DFT results

Hf2W2C3Si (space group P63/mmc), P substituting for C (next to 6 W), 16.7% P by HSE -> N(E) within ~0.4 eV of EF 0.304 states/eV per atom
CaMg8Al4 (space group C2/m), neutral O interstitial, 26-atom cell by HSE03 -> N(E) within ~0.4 eV of EF 0.326 states/eV per atom
Ti (titanium) (space group C2/m, no. 12), Ta substitutional (site 1 of 2), 1 of 36 replaced by r²SCAN -> N(E) within ~0.4 eV of EF 1.262 states/eV per atom
TiNbCo6 (space group Fm-3m, no. 225), substitutional Hf on the Ti site, 1 of 4 replaced by AM05 -> N(E) within ~0.4 eV of EF 1.318 states/eV per atom
NiCuAl2 (space group Cm) by SOGGA -> N(E) within ~0.4 eV of EF 0.537 states/eV per atom
LaRuIrP2 (space group P4/nmm, no. 129), neutral H interstitial defect, 30-atom supercell by MS-PBEl -> N(E) within ~0.4 eV of EF 0.349 states/eV per atom
Nb2PtSi2 (space group P4/mbm, no. 127), substitutional Co on the Pt site, 1 of 6 replaced by HSEsol -> N(E) within ~0.4 eV of EF 0.391 states/eV per atom
HfMo23Ge8 (space group I-4m2, no. 119) by DFT-LDA -> N(E) within ~0.4 eV of EF 0.502 states/eV per atom